Within a collision-limit estimate on r²SCAN-D4//PBE0-D3(BJ), the gas-phase reaction CaH2 → CaH + H (remark: not checked against measurements) is found to have a log10 of an upper bound on the high-pressure rate constant in s⁻¹ (200 °C) of -11.7, a log10 of an upper bound on the high-pressure rate constant in s⁻¹ (300 °C) of -6.9 and a log10 of an upper bound on the high-pressure rate constant in s⁻¹ (400 °C) of -3.6.